Calculated properties

[DFT (r2SCAN)] amorphous InGaZnO4 of low density (5.53 g/cm³), Ga atom (bonded to 4 O; 4.00 Å from the defect) at interstitial H (charge +1; as a hydroxyl; nearest metals Ga at 2.4 Å, In at 2.7 Å, Ga at 2.8 Å, Zn at 2.9 Å and Ga at 2.9 Å) (remark: not checked against measurements; a learned potential made the glass; without the cell's charged background, about 0.2 eV higher per unit of positive charge; with the core hole its sign may differ): initial-state contribution to the Ga 1s binding energy shift from the average over Ga atoms in the defect-free film = 0.31 eV, ΔEB(Ga 1s, initial state) with respect to the same site in the defect-free cell = 0.02 eV